Simulation summary

PET-OMAD-S (machine-learned potential) run on (10-10) ScAu5 surface (No. 189), 4.3 Å slab finished: surface formation energy = 1.3 J m-2
PET-OMat-S (machine-learned potential) run on (110) ordered Ba0.5Ca0.5 surface (No. 129), 9.9 Å slab finished: surface formation energy = 0.3 J m-2